First-principles data

Task: estimate the r2SCAN result for CuInHfS4 [Imma].
Answer: stiffness matrix element C11 151 GPa, stiffness matrix element C12 44.8 GPa, stiffness matrix element C13 58.3 GPa, stiffness matrix element C22 137 GPa, stiffness matrix element C23 68.3 GPa and stiffness matrix element C33 113 GPa

Q: What does r2SCAN give for YSc2PtAu2In3 [Amm2, #38]?
A: The stiffness matrix element C44 is 50.0 GPa, the stiffness matrix element C55 is 68.4 GPa and the stiffness matrix element C66 is 59.1 GPa.